First-principles data

When TaRu$_{2}$Zn [P4/mmm] is calculated with r2SCAN meta-GGA, the real part of the dielectric constant at a wavelength of 633 nm is 23 and the Im(ε) at 633 nm is 15. When Ca$_{2}$Ag$_{5}$Zn$_{2}$ [P4/mmm] is calculated with r2SCAN meta-GGA, the real part of the dielectric constant at a wavelength of 633 nm is -16 and the Im(ε) at 633 nm is 7.9. We ran r2SCAN meta-GGA on Ca$_{4}$ScIn$_{5}$ [P4/mmm] and found that its real part of the dielectric constant at a wavelength of 633 nm is -6.3 and its Im(ε) at 633 nm is 18. We ran r2SCAN meta-GGA on Nb$_{6}$Zn$_{7}$ [R-3m] and found that its real part of the dielectric constant at a wavelength of 633 nm is -0.22 and its Im(ε) at 633 nm is 26. When Mn$_{5}$Sb [Cmmm] is calculated with r2SCAN meta-GGA, the real part of the dielectric constant at a wavelength of 633 nm is 3.0 and the Im(ε) at 633 nm is 17. We ran r2SCAN meta-GGA on LaIrSn$_{3}$ [Pmn2$_{1}$] and found that its real part of the dielectric constant at a wavelength of 633 nm is 6.5 and its Im(ε) at 633 nm is 21. When VNiRhZn [P4mm] is calculated with r2SCAN meta-GGA, the real part of the dielectric constant at a wavelength of 633 nm is 3.7 and the Im(ε) at 633 nm is 28. We ran r2SCAN meta-GGA on U$_{2}$ReSi$_{3}$ [P6$_{3}$/mmc] and found that its real part of the dielectric constant at a wavelength of 633 nm is 3.4 and its Im(ε) at 633 nm is 25. We ran r2SCAN meta-GGA on Bi4Au3O12 [Im-3] and found that its real part of the dielectric constant at a wavelength of 633 nm is 6.6 and its Im(ε) at 633 nm is 2.6. When TaCrB$_{4}$ [P6/mmm] is calculated with r2SCAN meta-GGA, the real part of the dielectric constant at a wavelength of 633 nm is -6.0 and the Im(ε) at 633 nm is 28. When Ca$_{3}$PtIn$_{5}$ [P-62m] is calculated with r2SCAN meta-GGA, the real part of the dielectric constant at a wavelength of 633 nm is -4.2 and the Im(ε) at 633 nm is 29. When Ag$_{3}$SiS$_{4}$ [I-42m] is calculated with r2SCAN meta-GGA, the real part of the dielectric constant at a wavelength of 633 nm is 3.1 and the Im(ε) at 633 nm is 0.73. We ran r2SCAN meta-GGA on RhCu$_{3}$Al$_{6}$ [P3m1] and found that its real part of the dielectric constant at a wavelength of 633 nm is 9.6 and its Im(ε) at 633 nm is 22. When SrPd8Ga4 [I4/mmm] is calculated with r2SCAN meta-GGA, the real part of the dielectric constant at a wavelength of 633 nm is -5.4 and the Im(ε) at 633 nm is 16. We ran r2SCAN meta-GGA on TaPt$_{4}$Be$_{3}$ [P4/mmm] and found that its real part of the dielectric constant at a wavelength of 633 nm is -2.0 and its Im(ε) at 633 nm is 23. We ran r2SCAN meta-GGA on Pr2Zn5Pb [Cmcm] and found that its real part of the dielectric constant at a wavelength of 633 nm is 1.4 and its Im(ε) at 633 nm is 19. We ran r2SCAN meta-GGA on YCu$_{2}$P$_{2}$ [P-3m1] and found that its real part of the dielectric constant at a wavelength of 633 nm is 2.8 and its Im(ε) at 633 nm is 6.7. When Co2RuGa4 [I4/mmm] is calculated with r2SCAN meta-GGA, the real part of the dielectric constant at a wavelength of 633 nm is -7.1 and the Im(ε) at 633 nm is 17. When Sc$_{2}$ZrAuN [P4/mmm] is calculated with r2SCAN meta-GGA, the real part of the dielectric constant at a wavelength of 633 nm is 12 and the Im(ε) at 633 nm is 15. We ran r2SCAN meta-GGA on CrRhAl$_{5}$ [P4/mmm] and found that its real part of the dielectric constant at a wavelength of 633 nm is 2.1 and its Im(ε) at 633 nm is 20. We ran r2SCAN meta-GGA on KLi$_{2}$Au$_{2}$As$_{2}$ [R-3m] and found that its real part of the dielectric constant at a wavelength of 633 nm is 2.1 and its Im(ε) at 633 nm is 7.8. When La2Pt3AgAl4 [P-4m2] is calculated with r2SCAN meta-GGA, the real part of the dielectric constant at a wavelength of 633 nm is -7.8 and the Im(ε) at 633 nm is 13. We ran r2SCAN meta-GGA on HfZnGa [P-6m2] and found that its real part of the dielectric constant at a wavelength of 633 nm is 5.7 and its Im(ε) at 633 nm is 19. When NbPd$_{4}$Ge [C2/c] is calculated with r2SCAN meta-GGA, the real part of the dielectric constant at a wavelength of 633 nm is 5.3 and the Im(ε) at 633 nm is 26. When SrPtSbO$_{6}$ [P312] is calculated with r2SCAN meta-GGA, the real part of the dielectric constant at a wavelength of 633 nm is 3.1 and the Im(ε) at 633 nm is 1.1. We ran r2SCAN+rVV10 on Ba2IrN [P4/mmm] and found that its real part of the dielectric constant at a wavelength of 633 nm is 2.1 and its Im(ε) at 633 nm is 13. When YPtSn [Pnma] is calculated with r2SCAN meta-GGA, the real part of the dielectric constant at a wavelength of 633 nm is 0.89 and the Im(ε) at 633 nm is 13. We ran r2SCAN meta-GGA on Fe$_{2}$Ga [P-62m] and found that its real part of the dielectric constant at a wavelength of 633 nm is -3.0 and its Im(ε) at 633 nm is 18. We ran r2SCAN meta-GGA on SmMgGa [P-62m] and found that its real part of the dielectric constant at a wavelength of 633 nm is -1.7 and its Im(ε) at 633 nm is 28. We ran r2SCAN+rVV10 on La$_{4}$PdTe$_{3}$ [Cmmm] and found that its real part of the dielectric constant at a wavelength of 633 nm is 3.7 and its Im(ε) at 633 nm is 3.8. When SrYMg$_{2}$ [P4/mmm] is calculated with r2SCAN meta-GGA, the real part of the dielectric constant at a wavelength of 633 nm is -3.6 and the Im(ε) at 633 nm is 9.5. We ran r2SCAN meta-GGA on Ni$_{5}$Al [Cmmm] and found that its real part of the dielectric constant at a wavelength of 633 nm is -11 and its Im(ε) at 633 nm is 23.